Simulation summary

crystal; space group; system; functional; remark; result
Br6F3Lu2Y; C2/m; [001] axis strained by +1%, remaining dimensions unchanged; r2SCAN+D3(BJ); -; lowest zone-centre optic mode frequency (negative when imaginary) 41.06 cm^-1
CoRu2Ta; P4/mmm; -; PBEsol; -; Debye temperature derived from elastic moduli 445.7 K
ordered InTe0.5Se0.5; Cm; -; GLLB-SC; -; computed E_g (direct) 1.456 eV
Al4Au4Hf3Zr; Imm2; -; PBEsol; doubtful: it relaxed to a cell whose proportions differ from the given one's by over 8%; "polycrystalline longitudinal elastic wave velocity v_l 4.443 km/s; polycrystalline transverse sound velocity 2.403 km/s; Debye temperature derived from elastic moduli 305.8 K"
CaAuO2; C2/m; -; MACE-MPA-0 (machine-learned potential); -; "Voigt–Reuss–Hill shear modulus 30.74 GPa; Hill-averaged Young's modulus 81.30 GPa; Poisson's ratio (Voigt–Reuss–Hill average) 0.322; polycrystalline longitudinal elastic wave velocity v_l 3.906 km/s; polycrystalline transverse sound velocity 2.001 km/s; Debye temperature derived from elastic moduli 273.4 K"
B2CaSe4; Cccm; -; SevenNet-0 (machine-learned potential); -; formation energy -0.67 eV per atom
titanium(IV) selenide; I4_1/amd; -; vdW-DF-cx; -; electronic DOS in a window of about ±0.2 eV centered on the Fermi energy 0.440 states/eV per atom
As3Ga5In2N4; Cm; -; MS0; doubtful: it includes the strain energy of another functional's geometry; formation energy -0.09 eV per atom
CaCdGe; P4/nmm; -; optPBE-vdW; -; mean atomic volume 24.4 Å³/atom
AsN2STi4; P-6m2; -; SCAN; -; electronic DOS in a window of about ±0.2 eV centered on the Fermi energy 0.344 states/eV per atom
TiIrPt2; P4/mmm; -; r2SCAN; -; "phonon-limited basal-plane resistivity at room temperature 22.17 micro-ohm cm; phonon contribution to the c-axis resistivity at room temperature 16.44 micro-ohm cm; electron-phonon coupling strength λ 0.363; electronic mean free path at room temperature 6.998 nm"
double perovskite Ba2ScNbO6; Fm-3m; -; LDA; doubtful: it includes the strain energy of another functional's geometry; formation energy -3.51 eV per atom
Co4NbSi4Ta3; P-43m; -; LDA; -; "hole effective mass (harmonic mean over directions) 0.604 mₑ; Voigt–Reuss–Hill shear modulus 122.0 GPa; Hill-averaged Young's modulus 310.5 GPa; highest Gamma-point phonon wavenumber of the calculated cell 382.4 cm^-1; excess enthalpy over a mechanical mixture of F-43m NbCoSi and F-43m TaCoSi -0.210 meV per atom; Poisson's ratio (Voigt–Reuss–Hill average) 0.273"
CdMg2Se5Zn2; I-4m2; -; r2SCAN; -; formation energy -1.06 eV per atom
Ba2HfS2Te2; I4/mmm; -; SevenNet-l3i5 (machine-learned potential); -; "C44 9.79 GPa; Poisson's ratio (Voigt–Reuss–Hill average) 0.311; polycrystalline longitudinal elastic wave velocity v_l 3.337 km/s; polycrystalline transverse sound velocity 1.749 km/s; Debye temperature derived from elastic moduli 184.5 K"
B2CoIrSr; I-4m2; -; PBEsol+DMFT; -; "largest long-lived d-shell local moment in the paramagnetic state 0.051 Bohr magnetons; max. d-shell μ_inst 1.381 Bohr magnetons; quasi-particle mass in units of the bare band mass 1.137"
BPd; P-3m1; -; r2SCAN; -; mean atomic volume 11.1 Å³/atom
CaTe; P63/mmc; at 1.5 GPa, started as wurtzite; HSE06; -; computed E_g (direct) 3.202 eV
Co2GaTi3; P4/mmm; -; PBEsol; -; mean atomic volume 13.5 Å³/atom
HI2La; P6_3/mmc; -; HSE06+BSE; -; n(589 nm) with excitonic effects 2.486
CuFr2I6Mo; Fm-3m; at 1 GPa; BEEF-vdW; not the ground state; lowest zone-centre optic mode frequency (negative when imaginary) -25.81 cm^-1
Cd2GeSe4; I-42m; -; LDA; -; mean atomic volume 26.3 Å³/atom
Bi2NaRbSe4; C2; -; r2SCAN+D3(BJ)-ATM; -; "⟨ε_∞⟩ 6.698; direction-averaged n(0) 2.588"
AgAuBr2Cl2; P-1; -3% biaxial strain parallel to (001); LDA; -; computed E_g (direct) 0.273 eV
C8Lu; P6/mmm; -; PBEsol; -; formation energy 0.02 eV per atom
Cl2FOP; P2_1/c; at 8 GPa; r2SCAN+D4; -; computed E_g (direct) 6.109 eV
AlGa3P3Sb; R3m; -; GAM; -; mean atomic volume 23.1 Å³/atom
ordered AlAs0.25Sb0.75; P3m1; -; PBEsol; -; computed E_g (direct) 0.276 eV
PtZnIn2; P63/mmc; -; r2SCAN; -; "calculated density 10.52 g cm⁻³; average nearest-neighbor distance ⟨d_NN⟩ 2.759 Å; a 4.516 Å; lattice parameter c 8.760 Å; mean bond length between the Pt site and its 11 nearest neighbours 2.873 Å"
BrO4Y3; P4/mmm; -; optB86b-vdW; -; computed E_g (direct) 1.975 eV
HgMg2Sn; Fm-3m; -; PET-MAD-S 1.6 (machine-learned potential); -; "polycrystalline longitudinal elastic wave velocity v_l 2.745 km/s; polycrystalline transverse sound velocity 0.536 km/s; Debye temperature derived from elastic moduli 65.13 K"
AgMn2Ni3; P4/mmm; -; PBEsol; -; magnetic moment per atom 1.43 μB per atom